Relaxed structures from a DFT study of the reaction N2H4 → NHNH2* + H* (dissociative adsorption) on bare Ge(100), with buckled dimers (p(2×2))

They can include metastable forms and reference structures, such as a clean host or a free molecule. Learned potentials proposed many of the starting structures, and made any amorphous part.

A slab (Ge56H20N2), relaxed in r2SCAN+rVV10 with the first 32 atoms held:
78
Lattice="11.3135 0 0 0 11.3135 0 0 0 25" pbc="T T F"
H 3.683 0.842 6.007
H 9.322 0.855 6
H 4.815 1.974 6.007
H 10.459 1.992 6
H 0.855 3.665 6
H 6.498 3.683 6.007
H 1.992 4.802 6
H 7.63 4.815 6.007
H 3.665 6.511 6
H 9.34 6.498 6.007
H 4.802 7.649 6
H 10.472 7.63 6.007
H 0.842 9.34 6.007
H 6.511 9.322 6
H 1.974 10.472 6.007
H 7.649 10.459 6
Ge 2.828 0 6.938
Ge 8.485 0 6.938
Ge 0 2.828 6.938
Ge 5.657 2.828 6.938
Ge 2.828 5.657 6.938
Ge 8.485 5.657 6.938
Ge 0 8.485 6.938
Ge 5.657 8.485 6.938
Ge 1.414 1.414 8.352
Ge 7.071 1.414 8.352
Ge 4.243 4.243 8.352
Ge 9.899 4.243 8.352
Ge 1.414 7.071 8.352
Ge 7.071 7.071 8.352
Ge 4.243 9.899 8.352
Ge 9.899 9.899 8.352
Ge 11.305 0.008 9.761
Ge 8.527 2.786 9.762
Ge 2.786 2.871 9.76
Ge 0.009 5.642 9.756
Ge 5.647 5.666 9.761
Ge 2.871 8.443 9.761
Ge 8.443 8.528 9.76
Ge 5.67 11.305 9.757
Ge 4.225 1.43 11.076
Ge 7.09 4.223 11.085
Ge 9.883 7.088 11.073
Ge 1.436 9.878 11.084
Ge 9.919 1.395 11.262
Ge 1.392 4.262 11.262
Ge 4.263 7.051 11.264
Ge 7.051 9.922 11.262
Ge 2.827 0.017 12.456
Ge 5.647 2.832 12.467
Ge 8.481 5.667 12.465
Ge 11.297 8.485 12.452
Ge 8.486 -0.001 12.721
Ge 0.001 2.827 12.722
Ge 2.815 5.666 12.72
Ge 5.647 8.499 12.721
Ge 1.569 1.418 14.028
Ge 9.896 9.742 14.024
Ge 7.092 1.568 14.056
Ge 4.195 4.093 14.062
Ge 9.746 4.224 14.054
Ge 7.22 7.117 14.06
Ge 1.439 7.243 14.052
Ge 4.071 9.877 14.053
Ge 4.948 0.699 14.835
Ge 6.333 4.979 14.843
Ge 10.617 6.366 14.834
Ge 0.639 10.673 15.015
Ge 8.021 3.295 15.649
Ge 8.937 8.062 15.648
Ge 3.252 2.376 15.65
Ge 2.392 8.922 15.674
H 9.518 0.608 16.531
H 10.644 1.763 16.574
N 0.034 11.25 16.927
N 10.31 0.943 17.08
H 0.847 0.273 17.441
H 11.025 10.422 17.425

A slab (Ge56H20N2), relaxed in r2SCAN+rVV10 with the first 32 atoms held:
78
Lattice="11.3135 0 0 0 11.3135 0 0 0 25" pbc="T T F"
H 3.683 0.842 6.007
H 9.322 0.855 6
H 4.815 1.974 6.007
H 10.459 1.992 6
H 0.855 3.665 6
H 6.498 3.683 6.007
H 1.992 4.802 6
H 7.63 4.815 6.007
H 3.665 6.511 6
H 9.34 6.498 6.007
H 4.802 7.649 6
H 10.472 7.63 6.007
H 0.842 9.34 6.007
H 6.511 9.322 6
H 1.974 10.472 6.007
H 7.649 10.459 6
Ge 2.828 0 6.938
Ge 8.485 0 6.938
Ge 0 2.828 6.938
Ge 5.657 2.828 6.938
Ge 2.828 5.657 6.938
Ge 8.485 5.657 6.938
Ge 0 8.485 6.938
Ge 5.657 8.485 6.938
Ge 1.414 1.414 8.352
Ge 7.071 1.414 8.352
Ge 4.243 4.243 8.352
Ge 9.899 4.243 8.352
Ge 1.414 7.071 8.352
Ge 7.071 7.071 8.352
Ge 4.243 9.899 8.352
Ge 9.899 9.899 8.352
Ge 11.306 0.013 9.757
Ge 8.529 2.785 9.76
Ge 2.786 2.87 9.761
Ge 0.009 5.648 9.761
Ge 5.644 5.665 9.756
Ge 2.872 8.442 9.76
Ge 8.442 8.528 9.761
Ge 5.667 11.303 9.761
Ge 4.224 1.434 11.084
Ge 7.09 4.226 11.073
Ge 9.879 7.094 11.083
Ge 1.432 9.88 11.074
Ge 9.922 1.393 11.262
Ge 1.395 4.262 11.263
Ge 4.264 7.048 11.261
Ge 7.05 9.919 11.264
Ge 5.667 2.824 12.464
Ge 8.487 5.641 12.452
Ge 0.02 8.48 12.455
Ge 2.834 11.304 12.466
Ge 0 2.828 12.723
Ge 2.83 5.657 12.72
Ge 5.667 8.471 12.723
Ge 8.499 11.302 12.721
Ge 9.739 4.236 14.022
Ge 1.419 7.22 14.028
Ge 1.569 1.434 14.056
Ge 7.113 1.56 14.057
Ge 4.225 4.089 14.052
Ge 7.248 7.095 14.055
Ge 9.878 9.726 14.053
Ge 4.092 9.85 14.063
Ge 4.977 0.674 14.846
Ge 6.367 4.96 14.835
Ge 0.698 10.603 14.834
Ge 10.679 6.284 15.02
Ge 3.293 2.368 15.646
Ge 8.059 3.275 15.648
Ge 2.373 8.905 15.648
Ge 8.932 8.045 15.674
H 1.419 4.39 16.588
H 11.266 3.713 16.693
N 11.25 5.68 16.942
N 0.567 4.388 17.15
H 0.569 6.382 17.323
H 10.424 5.699 17.539

A slab (Ge56H20N2), relaxed in r2SCAN+rVV10 with the first 32 atoms held:
78
Lattice="11.3135 0 0 0 11.3135 0 0 0 25" pbc="T T F"
H 3.683 0.842 6.007
H 9.322 0.855 6
H 4.815 1.974 6.007
H 10.459 1.992 6
H 0.855 3.665 6
H 6.498 3.683 6.007
H 1.992 4.802 6
H 7.63 4.815 6.007
H 3.665 6.511 6
H 9.34 6.498 6.007
H 4.802 7.649 6
H 10.472 7.63 6.007
H 0.842 9.34 6.007
H 6.511 9.322 6
H 1.974 10.472 6.007
H 7.649 10.459 6
Ge 2.828 0 6.938
Ge 8.485 0 6.938
Ge 0 2.828 6.938
Ge 5.657 2.828 6.938
Ge 2.828 5.657 6.938
Ge 8.485 5.657 6.938
Ge 0 8.485 6.938
Ge 5.657 8.485 6.938
Ge 1.414 1.414 8.352
Ge 7.071 1.414 8.352
Ge 4.243 4.243 8.352
Ge 9.899 4.243 8.352
Ge 1.414 7.071 8.352
Ge 7.071 7.071 8.352
Ge 4.243 9.899 8.352
Ge 9.899 9.899 8.352
Ge 11.302 0.019 9.754
Ge 8.527 2.787 9.763
Ge 2.785 2.869 9.76
Ge 0.008 5.647 9.76
Ge 5.649 5.664 9.758
Ge 2.873 8.443 9.76
Ge 8.441 8.525 9.76
Ge 5.666 11.303 9.761
Ge 4.222 1.433 11.084
Ge 7.093 4.227 11.085
Ge 9.873 7.087 11.082
Ge 1.434 9.892 11.065
Ge 9.918 1.394 11.266
Ge 1.393 4.258 11.262
Ge 4.271 7.051 11.261
Ge 7.05 9.917 11.264
Ge 0.01 8.497 12.429
Ge 5.657 2.827 12.465
Ge 8.501 5.632 12.473
Ge 2.835 11.303 12.47
Ge 11.311 2.827 12.727
Ge 2.834 5.656 12.707
Ge 5.672 8.472 12.731
Ge 8.489 11.304 12.723
Ge 1.414 7.233 13.975
Ge 9.882 9.73 14.045
Ge 1.568 1.437 14.057
Ge 7.101 1.563 14.058
Ge 4.219 4.096 14.056
Ge 9.747 4.221 14.06
Ge 7.247 7.086 14.065
Ge 4.095 9.855 14.072
Ge 6.369 4.948 14.841
Ge 0.699 10.608 14.834
Ge 4.963 0.69 14.86
Ge 10.705 6.284 15.008
Ge 2.362 8.893 15.627
Ge 3.268 2.39 15.655
Ge 8.052 3.26 15.67
Ge 8.947 8.043 15.667
H 0.718 4.951 16.815
N 0.225 5.837 16.894
H 0.918 6.576 17.051
H 9.859 6.434 17.752
N 10.563 5.721 17.943
H 11.001 5.952 18.83

A slab (Ge56H20N2), relaxed in r2SCAN+rVV10 with the first 32 atoms held:
78
Lattice="11.3135 0 0 0 11.3135 0 0 0 25" pbc="T T F"
H 3.683 0.842 6.007
H 9.322 0.855 6
H 4.815 1.974 6.007
H 10.459 1.992 6
H 0.855 3.665 6
H 6.498 3.683 6.007
H 1.992 4.802 6
H 7.63 4.815 6.007
H 3.665 6.511 6
H 9.34 6.498 6.007
H 4.802 7.648 6
H 10.472 7.63 6.007
H 0.842 9.34 6.007
H 6.511 9.322 6
H 1.974 10.472 6.007
H 7.648 10.459 6
Ge 2.828 0 6.938
Ge 8.485 0 6.938
Ge 0 2.828 6.938
Ge 5.657 2.828 6.938
Ge 2.828 5.657 6.938
Ge 8.485 5.657 6.938
Ge 0 8.485 6.938
Ge 5.657 8.485 6.938
Ge 1.414 1.414 8.352
Ge 7.071 1.414 8.352
Ge 4.243 4.243 8.352
Ge 9.899 4.243 8.352
Ge 1.414 7.071 8.352
Ge 7.071 7.071 8.352
Ge 4.243 9.899 8.352
Ge 9.899 9.899 8.352
Ge 11.301 0.009 9.756
Ge 8.53 2.786 9.76
Ge 2.785 2.871 9.759
Ge 0.01 5.646 9.76
Ge 5.648 5.671 9.756
Ge 2.871 8.442 9.761
Ge 8.442 8.527 9.76
Ge 5.665 11.305 9.76
Ge 4.221 1.436 11.081
Ge 7.089 4.227 11.073
Ge 9.88 7.092 11.081
Ge 1.433 9.884 11.075
Ge 9.925 1.394 11.262
Ge 1.393 4.261 11.264
Ge 4.262 7.047 11.264
Ge 7.051 9.918 11.261
Ge 5.676 2.826 12.449
Ge 8.492 5.65 12.465
Ge 0.006 8.482 12.463
Ge 2.834 11.296 12.455
Ge 8.489 -0.001 12.714
Ge 0.014 2.816 12.728
Ge 2.839 5.639 12.725
Ge 5.655 8.482 12.72
Ge 7.08 1.567 14.011
Ge 4.088 9.89 14.024
Ge 1.594 1.435 14.06
Ge 4.224 4.063 14.056
Ge 9.749 4.199 14.065
Ge 7.223 7.092 14.052
Ge 1.442 7.208 14.056
Ge 9.875 9.746 14.052
Ge 6.359 4.945 14.831
Ge 0.705 10.614 14.83
Ge 10.612 6.344 14.861
Ge 5.043 0.618 15.015
Ge 8.03 3.245 15.643
Ge 2.392 8.926 15.628
Ge 3.289 2.373 15.678
Ge 8.919 8.049 15.658
H 6.295 10.52 16.835
N 5.681 0.016 16.912
H 6.251 0.756 17.321
H 4.127 10.224 17.472
H 4.014 0.473 17.87
N 4.657 10.993 17.889

A slab (Ge56H20N2), relaxed in r2SCAN+rVV10 with the first 32 atoms held:
78
Lattice="11.3135 0 0 0 11.3135 0 0 0 25" pbc="T T F"
H 3.683 0.842 6.007
H 9.322 0.855 6
H 4.815 1.974 6.007
H 10.459 1.992 6
H 0.855 3.665 6
H 6.498 3.683 6.007
H 1.992 4.802 6
H 7.63 4.815 6.007
H 3.665 6.511 6
H 9.34 6.498 6.007
H 4.802 7.649 6
H 10.472 7.63 6.007
H 0.842 9.34 6.007
H 6.511 9.322 6
H 1.974 10.472 6.007
H 7.649 10.459 6
Ge 2.828 0 6.938
Ge 8.485 0 6.938
Ge 0 2.828 6.938
Ge 5.657 2.828 6.938
Ge 2.828 5.657 6.938
Ge 8.485 5.657 6.938
Ge 0 8.485 6.938
Ge 5.657 8.485 6.938
Ge 1.414 1.414 8.352
Ge 7.071 1.414 8.352
Ge 4.243 4.243 8.352
Ge 9.899 4.243 8.352
Ge 1.414 7.071 8.352
Ge 7.071 7.071 8.352
Ge 4.243 9.899 8.352
Ge 9.899 9.899 8.352
Ge 11.309 0.005 9.763
Ge 8.521 2.793 9.757
Ge 2.79 2.867 9.755
Ge 0.012 5.648 9.759
Ge 5.644 5.672 9.761
Ge 2.873 8.44 9.763
Ge 8.447 8.521 9.758
Ge 5.666 11.3 9.758
Ge 4.225 1.433 11.079
Ge 7.086 4.228 11.082
Ge 9.878 7.082 11.084
Ge 1.439 9.874 11.092
Ge 9.916 1.401 11.249
Ge 1.409 4.27 11.251
Ge 4.261 7.054 11.274
Ge 7.044 9.906 11.254
Ge 5.618 2.859 12.448
Ge 2.83 0.007 12.476
Ge 8.458 5.685 12.461
Ge 11.303 8.485 12.475
Ge 0.013 2.829 12.692
Ge 2.833 5.646 12.733
Ge 5.668 8.479 12.737
Ge 8.49 11.303 12.692
Ge 7.01 1.492 13.984
Ge 9.815 4.279 14.01
Ge 1.56 1.455 14.065
Ge 4.247 4.099 14.056
Ge 7.211 7.059 14.061
Ge 1.453 7.229 14.064
Ge 9.859 9.756 14.068
Ge 4.082 9.857 14.069
Ge 0.688 10.627 14.846
Ge 4.88 0.702 14.866
Ge 10.612 6.42 14.855
Ge 6.099 5.207 15.232
Ge 7.843 3.419 15.261
Ge 3.243 2.439 15.673
Ge 8.879 8.062 15.669
Ge 2.375 8.934 15.674
H 10.075 1.979 16.334
H 8.924 0.885 16.749
H 5.779 5.526 16.705
N 8.29 2.758 16.945
N 9.327 1.782 17.002
H 8.488 3.475 17.633

A slab (Ge56H20N2), relaxed in r2SCAN+rVV10 with the first 32 atoms held:
78
Lattice="11.3135 0 0 0 11.3135 0 0 0 25" pbc="T T F"
H 3.683 0.842 6.007
H 9.322 0.855 6
H 4.815 1.974 6.007
H 10.459 1.992 6
H 0.855 3.665 6
H 6.498 3.683 6.007
H 1.992 4.802 6
H 7.63 4.815 6.007
H 3.665 6.511 6
H 9.34 6.498 6.007
H 4.802 7.649 6
H 10.472 7.63 6.007
H 0.842 9.34 6.007
H 6.511 9.322 6
H 1.974 10.472 6.007
H 7.649 10.459 6
Ge 2.828 0 6.938
Ge 8.485 0 6.938
Ge 0 2.828 6.938
Ge 5.657 2.828 6.938
Ge 2.828 5.657 6.938
Ge 8.485 5.657 6.938
Ge 0 8.485 6.938
Ge 5.657 8.485 6.938
Ge 1.414 1.414 8.352
Ge 7.071 1.414 8.352
Ge 4.243 4.243 8.352
Ge 9.899 4.243 8.352
Ge 1.414 7.071 8.352
Ge 7.071 7.071 8.352
Ge 4.243 9.899 8.352
Ge 9.899 9.899 8.352
Ge 11.305 0.012 9.758
Ge 8.524 2.79 9.757
Ge 2.784 2.874 9.763
Ge 0.014 5.643 9.761
Ge 5.643 5.666 9.756
Ge 2.866 8.446 9.758
Ge 8.45 8.521 9.758
Ge 5.662 11.308 9.764
Ge 4.216 1.438 11.092
Ge 7.087 4.227 11.077
Ge 9.884 7.086 11.082
Ge 1.425 9.876 11.081
Ge 9.927 1.406 11.254
Ge 1.399 4.262 11.273
Ge 4.253 7.045 11.253
Ge 7.056 9.914 11.253
Ge 8.507 5.624 12.447
Ge 5.666 2.827 12.475
Ge 0.035 8.452 12.459
Ge 2.824 11.302 12.472
Ge 8.481 0.014 12.698
Ge 11.301 2.838 12.73
Ge 2.824 5.673 12.734
Ge 5.643 8.49 12.698
Ge 9.754 4.254 14.048
Ge 7.15 7.016 13.995
Ge 9.95 9.819 13.996
Ge 1.568 1.454 14.062
Ge 7.119 1.569 14.071
Ge 4.206 4.087 14.063
Ge 1.404 7.204 14.068
Ge 4.095 9.865 14.066
Ge 4.978 0.691 14.839
Ge 6.363 4.882 14.877
Ge 0.769 10.613 14.869
Ge 10.797 6.142 15.23
Ge 9.047 7.923 15.257
Ge 3.283 2.373 15.665
Ge 8.107 3.247 15.68
Ge 2.411 8.884 15.669
H 1.454 4.562 16.661
H 8.633 8.335 16.68
H 0.13 3.663 17.035
N 11.04 5.61 17.003
N 0.619 4.527 17.246
H 11.274 6.362 17.639

A slab (Ge56H20N2), relaxed in r2SCAN+rVV10 with the first 32 atoms held:
78
Lattice="11.3135 0 0 0 11.3135 0 0 0 25" pbc="T T F"
H 3.683 0.842 6.007
H 9.322 0.855 6
H 4.815 1.974 6.007
H 10.459 1.992 6
H 0.855 3.665 6
H 6.498 3.683 6.007
H 1.992 4.802 6
H 7.63 4.815 6.007
H 3.665 6.511 6
H 9.34 6.498 6.007
H 4.802 7.649 6
H 10.472 7.63 6.007
H 0.842 9.34 6.007
H 6.511 9.322 6
H 1.974 10.472 6.007
H 7.649 10.459 6
Ge 2.828 0 6.938
Ge 8.485 0 6.938
Ge 0 2.828 6.938
Ge 5.657 2.828 6.938
Ge 2.828 5.657 6.938
Ge 8.485 5.657 6.938
Ge 0 8.485 6.938
Ge 5.657 8.485 6.938
Ge 1.414 1.414 8.352
Ge 7.071 1.414 8.352
Ge 4.243 4.243 8.352
Ge 9.899 4.243 8.352
Ge 1.414 7.071 8.352
Ge 7.071 7.071 8.352
Ge 4.243 9.899 8.352
Ge 9.899 9.899 8.352
Ge 11.309 0.003 9.766
Ge 8.52 2.793 9.759
Ge 2.792 2.867 9.757
Ge 0.014 5.647 9.758
Ge 5.643 5.67 9.761
Ge 2.873 8.44 9.763
Ge 8.447 8.524 9.757
Ge 5.666 11.301 9.758
Ge 4.228 1.431 11.081
Ge 7.083 4.227 11.084
Ge 9.88 7.085 11.078
Ge 1.438 9.87 11.096
Ge 9.915 1.401 11.251
Ge 1.41 4.269 11.252
Ge 4.26 7.053 11.272
Ge 7.044 9.908 11.254
Ge 8.448 5.702 12.447
Ge 2.828 0.008 12.477
Ge 5.622 2.854 12.456
Ge 11.306 8.476 12.481
Ge 0.015 2.826 12.692
Ge 2.837 5.644 12.735
Ge 5.667 8.481 12.733
Ge 8.493 11.297 12.696
Ge 7.005 1.472 14.001
Ge 9.819 4.302 13.979
Ge 1.56 1.455 14.067
Ge 4.253 4.1 14.06
Ge 7.212 7.07 14.057
Ge 1.458 7.222 14.075
Ge 9.861 9.748 14.071
Ge 4.082 9.855 14.066
Ge 0.689 10.625 14.839
Ge 4.872 0.696 14.871
Ge 10.617 6.415 14.86
Ge 7.866 3.419 15.228
Ge 6.121 5.203 15.212
Ge 3.241 2.441 15.675
Ge 8.879 8.06 15.673
Ge 2.377 8.935 15.673
H 5.826 5.501 16.695
N 8.31 3.05 17.008
H 8.81 2.179 17.142
H 9.751 4.486 17.164
N 8.993 4.072 17.715
H 8.329 4.809 17.923

A slab (Ge56H20N2), relaxed in r2SCAN+rVV10 with the first 32 atoms held:
78
Lattice="11.3135 0 0 0 11.3135 0 0 0 25" pbc="T T F"
H 3.683 0.842 6.007
H 9.322 0.855 6
H 4.815 1.974 6.007
H 10.459 1.992 6
H 0.855 3.665 6
H 6.498 3.683 6.007
H 1.992 4.802 6
H 7.63 4.815 6.007
H 3.665 6.511 6
H 9.34 6.498 6.007
H 4.802 7.648 6
H 10.472 7.63 6.007
H 0.842 9.34 6.007
H 6.511 9.322 6
H 1.974 10.472 6.007
H 7.648 10.459 6
Ge 2.828 0 6.938
Ge 8.485 0 6.938
Ge 0 2.828 6.938
Ge 5.657 2.828 6.938
Ge 2.828 5.657 6.938
Ge 8.485 5.657 6.938
Ge 0 8.485 6.938
Ge 5.657 8.485 6.938
Ge 1.414 1.414 8.352
Ge 7.071 1.414 8.352
Ge 4.243 4.243 8.352
Ge 9.899 4.243 8.352
Ge 1.414 7.071 8.352
Ge 7.071 7.071 8.352
Ge 4.243 9.899 8.352
Ge 9.899 9.899 8.352
Ge 5.667 11.301 9.748
Ge 11.301 0.018 9.765
Ge 8.524 2.791 9.769
Ge 2.786 2.868 9.752
Ge 0.009 5.646 9.751
Ge 5.646 5.662 9.766
Ge 2.862 8.454 9.768
Ge 8.453 8.52 9.75
Ge 4.224 1.427 11.066
Ge 7.09 4.228 11.105
Ge 9.87 7.07 11.074
Ge 1.411 9.879 11.1
Ge 1.393 4.257 11.244
Ge 7.061 9.92 11.229
Ge 9.924 1.409 11.276
Ge 4.258 7.056 11.261
Ge 2.816 0.027 12.455
Ge 5.641 2.815 12.473
Ge 8.5 5.639 12.486
Ge 11.291 8.461 12.455
Ge 11.301 2.877 12.736
Ge 2.832 5.639 12.703
Ge 5.713 8.459 12.692
Ge 8.48 11.298 12.701
Ge 1.607 1.518 14.03
Ge 1.282 7.058 13.999
Ge 9.817 9.682 14.009
Ge 4.251 9.973 13.991
Ge 7.147 1.584 14.057
Ge 4.232 4.107 14.067
Ge 9.777 4.305 14.077
Ge 7.274 7.117 14.085
Ge 6.391 4.968 14.831
Ge 5.003 0.797 14.882
Ge 0.5 10.811 14.852
Ge 2.228 9.073 15.021
Ge 10.7 6.226 15.311
Ge 8.085 3.292 15.636
Ge 3.261 2.435 15.697
Ge 8.94 8.06 15.736
H 11.246 5.748 16.681
N 1.95 9.481 16.9
N 0.756 10.295 16.934
H 11.234 9.776 17.212
H 1.829 8.691 17.528
H 0.891 11.077 17.57
